Calculated properties

At the rev-vdW-DF2 level, Ir(Me-amd) adsorbed on Ir(111) (Me-amd: N,N'-dimethylacetamidinate) shows a nearest-neighbor distance from adsorbate Ir to surface Ir of 2.43 Å, an Ir–N bond length in the adsorbate of 2.05 Å, a max. C-N bond length (adsorbate) of 1.45 Å, an Ir–C bond length in the adsorbate of 2.45 Å and a r(C–C) within the adsorbate of 1.49 Å.